Hf3Si, (111)-oriented slab, around 7 Å in thickness by DFT (LDA) -> E_vac − E_F 4.42 eV